Simulation summary

We ran TASK on O at an interstitial site near the interface between the WS2 monolayer and its amorphous HfO2 overlayer (0.1 Å into the monolayer WS2 from interface 1, bonded to 1 S at charge 0, bonded to 1 H + 1 Hf at charge -2) (remark: one site in one model; a metastable level in HSE06; the defect moves or rebonds away from this site; the same calculation in HSE06 missed its lab check) and found that its transition level above valence band of monolayer WS2 (-1/-2) is 0.15 eV.